Calculated properties

| crystal | symmetry | case | method | result |
|---|---|---|---|---|
| Al3 Cu1 P2 Se2(001) surface | P-4m2, No. 115 | terminated by a half-occupied layer of Cu over Se, from the bulk band edges | HSE06 hybrid DFT | conduction band minimum below the vacuum level 3.51 eV |
| Cu3 Sb4 Y3 | I-43d, No. 220 | point defect Y(i) | r2SCAN with HSE06 band edges | zero-phonon line (ZPL) for hole capture at q = +2 0.41 eV; lattice relaxation energy for hole capture by the +2 charge state 0.05 eV; photoluminescence peak energy for radiative recombination of a valence-band hole with the defect in charge state +2 0.36 eV; full width at half maximum of the emission band at 300 K for hole capture at charge +2 0.12 eV |